Compound	Symmetry	System	Theory	Remark	Result
β-N4Si3	-	P_N defect, 1E20/cm³ uncharged P substituting for 6h N, relaxed off-site, avg. over all directions	HSE06 (partly with r²SCAN force constants) + T-matrix and Boltzmann transport	the same calculation in r2SCAN missed its lab check; may not be converged in the phonon mesh; this method makes the pure crystal's conductivity far too high	phonon thermal conductivity at room temperature with the defect's mass mismatch but unchanged force constants 165 W/(m K); lattice thermal conductivity at room temperature with defect scattering from force-constant changes only 120 W/(m K)
gas-phase reaction AlH2(OiPr) → AlH + iPrOH	-	-	PBE0-D3(BJ)	not checked against measurements	one-step activation enthalpy at 298 K 280.2 kJ/mol; entropy of activation at 298 K and 1 bar (one step) 7 J/(mol K)
α-cristobalite SiO2(101) with 4.9 single silanols per nm²	-	Hf atom (in C3H7Cl2HfO; bonded to O and 2 Cl, and to 2 O of the surface) of the adsorbed product of the step O-HfCl3* + iPrOH → O-HfCl2(OiPr)* + HCl (earlier: HfCl4 binds at O-H and loses Cl as HCl), coverage 0.61 per nm²	r²SCAN on r²SCAN+rVV10 geometries	the product may have lower forms	Hf Bader charge (ground state) 2.50 e; atoms-in-molecules (AIM) charge on Hf with the core vacancy present and its charge counted 2.60 e; Bader electrons gained by the adsorbate upon core-hole creation (overestimates the charge transfer) 0.27
CHCHC* decomposition to CHC* + CH* on an Si-terminated IrSi(011) slab with axes labelled so that b < a < c	-	-	optB88-vdW//rev-vdW-DF2	the same calculation in rev-vdW-DF2 missed its lab check; the barrier may be far too high, as the path may not begin at the reactant's lowest pose	barrier height from the adsorbed reactant to the transition state 1.86 eV
B2 RhTi	Pm-3m, cubic	-	DFT (PBEsol)	not checked against measurements; the lattice has imaginary phonons at 295 K in one or more functionals	G/A (ballistic) across (001) 1.42 ×10¹⁵ S/m²; G/A (ballistic) across (110) 1.43 ×10¹⁵ S/m²; G/A (ballistic) across (111) 1.44 ×10¹⁵ S/m²; average Sharvin conductance per unit area over all plane orientations 1.43 ×10¹⁵ S/m²
amorphous In-Zn-O with In:Zn = 1:1	-	O atom (bonded to 2 In and 2 Zn; 2.67 Å from the defect) at an O vacancy holding two H (charge 0; as two H on metals; the missing O was bonded to 2 In and 1 Zn; nearest metals Zn at 1.9 Å, In at 2.0 Å, In at 2.1 Å, In at 3.1 Å and In at 3.4 Å)	DFT (r2SCAN)	such values missed their lab check; a learned potential made the glass; includes a lasting rearrangement of the glass	¹⁷O quadrupole coupling C_Q (eQV_zz/h) 1.20 MHz; quadrupole asymmetry parameter η 0.58
tungstenite (S2W)	P63/mmc, hexagonal	Ta_W defect	hybrid DFT (HSE06)	spin-orbit coupling matters here, and is left out; may be too deep; less sure for a partly filled d or f shell; this method missed its lab check	transition level ε(0/1−) measured from the VBM 0.13 eV; transition level ε(0/1−) measured down from the CBM 1.46 eV
a-In–Ga–Zn–O with cation ratio In:Ga:Zn = 5:1:6	-	O atom (bonded to 2 In and 1 Zn; 2.76 Å from the defect) at an O vacancy holding one H (charge -1; as H on metal; the missing O was bonded to 3 In; nearest metals In at 1.9 Å, In at 2.2 Å, In at 2.4 Å, In at 2.5 Å and Ga at 3.6 Å)	HSE06 on r²SCAN geometries	such values missed their lab check; a learned potential made the glass; it may ionize in a larger cell; metals trap two of the electrons, and in HSE06 such forms are almost never as stable as charge +1; includes a lasting rearrangement of the glass	¹⁷O quadrupole coupling C_Q (eQV_zz/h) 5.54 MHz
Hf in place of one Co atom 0.1 Å below the Co/Si-terminated CoSi(100) surface	-	-	BEEF-vdW on rescaled rev-vdW-DF2 geometries	the same calculation in rev-vdW-DF2 missed its lab check on pure metals; the clean slab may be magnetic	Hf_Co defect formation energy (μ_Hf from solid Hf, μ_Co from ferromagnetic bulk Co) 0.70 eV
shorted capacitor of wurtzite Al0.67Sc0.33N (0001) on Ti-ended TiN(111) and under Ru(0001)	-	8 cation planes thick, ordered alloy with zigzag chains of the rarer cation, rock-salt TiN and hcp Ru strained to fit the film, abrupt single-domain model	RPBE on r²SCAN+rVV10 geometries	not checked against measurements; the bottom electrode is strained by up to 5.6%	polarisation-induced change in mean electron barrier Δφn (both interfaces, up state minus down state) -0.45 eV; excess energy of the P↑ state over the P↓ state -1.37 J m-2
amorphous InGaZnO4 with a low mass density of 5.53 g cm⁻³	-	O atom (bonded to 1 In, 1 Ga and 1 Zn; 2.67 Å from the defect) at an O vacancy holding one H (charge +1; as H on metal; the missing O was bonded to 1 In, 2 Ga and 1 Zn; nearest metals Ga at 1.7 Å, In at 2.5 Å, Ga at 2.6 Å, Zn at 2.7 Å and Ga at 3.4 Å)	DFT (r2SCAN)	such values missed their lab check; a learned potential made the glass	¹⁷O quadrupole coupling C_Q (eQV_zz/h) 5.10 MHz; quadrupole asymmetry parameter η 0.28
gas-phase reaction SiH3F → SiHF + H2	-	-	rev-vdW-DF2//PBE0-D3(BJ)	the same calculation in ωB97M-V missed its lab check on main-group barriers	ΔH‡(298 K), single step 241.5 kJ/mol